First-principles data

[r2SCAN+rVV10] MoNbZrS5 [No. 36]: density = 4.75 g/cc, energy relative to competing phases = 57 meV per atom, cohesive energy Ec = 5.60 eV atom⁻¹
[r2SCAN+U+rVV10] ZnFeOCl3 [P21]: shear modulus = 8 GPa, Young's modulus of elasticity = 20 GPa